First-principles data

When Ca2RuRhGe2 (#115) is calculated with r2SCAN, the electrons per atom (filled shells, Ge 4p) is 3.3 and the band centre from the Fermi level (filled shells, Ge 4p) is -3.21 eV.